formula	system	functional	remark	result
isolated system of one neutral carbon atom and one neutral argon atom	lowest state found, referenced to the free atoms	scalar-relativistic MP2	not checked against measurements	interatomic potential at 0.8 Å 74.56 eV; interatomic potential at 0.9 Å 44.53 eV; interatomic potential at 1 Å 26.74 eV; interatomic potential at 1.1 Å 16.30 eV; interatomic potential at 1.2 Å 10.17 eV; interatomic potential at 1.3 Å 6.527 eV
an isolated pair of neutral Br and Tc atoms	lowest electronic state found, relative to the separate atoms	scalar-relativistic Hartree-Fock	not checked against measurements	interatomic potential at 2.2 Å -1.883 eV
isolated system of one neutral cobalt atom and one neutral arsenic atom	lowest state found, referenced to the free atoms	scalar-relativistic MP2	not checked against measurements; less sure, as one determinant describes the pair poorly	interatomic potential at 1 Å 95.29 eV
an isolated pair of neutral Cu and Ge atoms	lowest electronic state found, relative to the separate atoms	scalar-relativistic Hartree-Fock	not checked against measurements	interatomic potential at 0.6 Å 807.9 eV; interatomic potential at 0.7 Å 467.5 eV; interatomic potential at 0.8 Å 278.6 eV; interatomic potential at 0.9 Å 167.8 eV; interatomic potential at 1 Å 98.81 eV; interatomic potential at 1.1 Å 59.36 eV
isolated system of one neutral aluminum atom and one neutral bromine atom	lowest state found, referenced to the free atoms	scalar-relativistic r2SCAN	not checked against measurements	interatomic potential at 1.1 Å 56.79 eV; interatomic potential at 1.2 Å 37.91 eV; interatomic potential at 1.3 Å 24.37 eV; interatomic potential at 1.4 Å 14.73 eV; interatomic potential at 1.5 Å 7.991 eV; interatomic potential at 1.6 Å 3.373 eV
an isolated pair of neutral Ca and Rb atoms	lowest electronic state found, relative to the separate atoms	scalar-relativistic r2SCAN	not checked against measurements	interatomic potential at 2 Å 5.867 eV; interatomic potential at 2.2 Å 3.481 eV; interatomic potential at 2.4 Å 2.195 eV; interatomic potential at 2.6 Å 1.443 eV; interatomic potential at 2.8 Å 0.958 eV; interatomic potential at 3 Å 0.629 eV
isolated system of one neutral fluorine atom and one neutral silicon atom	lowest state found, referenced to the free atoms	scalar-relativistic LDA	not checked against measurements	interatomic potential at 0.35 Å 854.3 eV; interatomic potential at 0.4 Å 603.2 eV; interatomic potential at 0.45 Å 439.8 eV; interatomic potential at 0.5 Å 330.7 eV; interatomic potential at 0.6 Å 203.6 eV; interatomic potential at 0.7 Å 128.7 eV
isolated system of one neutral carbon atom and one neutral potassium atom	lowest state found, referenced to the free atoms	scalar-relativistic ωB97M-V	not checked against measurements	interatomic potential at 0.35 Å 791.2 eV; interatomic potential at 0.4 Å 570.2 eV; interatomic potential at 0.45 Å 426.2 eV; interatomic potential at 0.5 Å 328.6 eV; interatomic potential at 0.6 Å 203.7 eV; interatomic potential at 0.7 Å 123.2 eV
isolated system of one neutral chromium atom and one neutral platinum atom	lowest state found, referenced to the free atoms	scalar-relativistic CCSD(T)	not checked against measurements; lacks spin-orbit coupling, which matters here	interatomic potential at 1 Å 144.0 eV; interatomic potential at 1.1 Å 87.22 eV; interatomic potential at 1.2 Å 52.81 eV; interatomic potential at 1.3 Å 31.57 eV; interatomic potential at 1.4 Å 18.44 eV; interatomic potential at 1.5 Å 10.30 eV
an isolated pair of neutral H and Na atoms	lowest electronic state found, relative to the separate atoms	scalar-relativistic CCSD(T)	not checked against measurements	interatomic potential at 0.25 Å 181.8 eV; interatomic potential at 0.3 Å 119.9 eV; interatomic potential at 0.35 Å 82.29 eV; interatomic potential at 0.4 Å 58.60 eV; interatomic potential at 0.45 Å 43.22 eV; interatomic potential at 0.5 Å 32.96 eV
isolated system of one neutral lanthanum atom and one neutral mercury atom	lowest state found, referenced to the free atoms	scalar-relativistic LDA	not checked against measurements	interatomic potential at 0.9 Å 564.3 eV; interatomic potential at 1 Å 352.2 eV; interatomic potential at 1.1 Å 222.7 eV; interatomic potential at 1.2 Å 143.4 eV; interatomic potential at 1.3 Å 93.93 eV; interatomic potential at 1.4 Å 62.45 eV
isolated system of one neutral cobalt atom and one neutral germanium atom	lowest state found, referenced to the free atoms	scalar-relativistic LDA	not checked against measurements	interatomic potential at 1.2 Å 31.27 eV; interatomic potential at 1.3 Å 17.46 eV; interatomic potential at 1.4 Å 8.949 eV; interatomic potential at 1.5 Å 3.641 eV; interatomic potential at 1.6 Å 0.252 eV; interatomic potential at 1.8 Å -3.146 eV
isolated system of one neutral carbon atom and one neutral lead atom	lowest state found, referenced to the free atoms	scalar-relativistic Hartree-Fock	not checked against measurements	interatomic potential at 0.2 Å 7787.5 eV; interatomic potential at 0.25 Å 4854.3 eV; interatomic potential at 0.3 Å 3185.5 eV; interatomic potential at 0.35 Å 2157.6 eV; interatomic potential at 0.4 Å 1515.3 eV; interatomic potential at 0.45 Å 1098.2 eV
isolated system of one neutral tin atom and one neutral iodine atom	lowest state found, referenced to the free atoms	scalar-relativistic r2SCAN	not checked against measurements	interatomic potential at 2.4 Å -2.460 eV
isolated system of one neutral sulfur atom and one neutral rhodium atom	lowest state found, referenced to the free atoms	scalar-relativistic ωB97M-V	not checked against measurements	interatomic potential at 0.6 Å 752.0 eV; interatomic potential at 0.7 Å 456.1 eV; interatomic potential at 0.8 Å 280.2 eV; interatomic potential at 0.9 Å 167.4 eV; interatomic potential at 1 Å 99.69 eV; interatomic potential at 1.1 Å 59.47 eV
an isolated pair of neutral Sb and Ba atoms	lowest electronic state found, relative to the separate atoms	scalar-relativistic ωB97M-V	not checked against measurements	interatomic potential at 2.4 Å 0.437 eV; interatomic potential at 2.6 Å -0.715 eV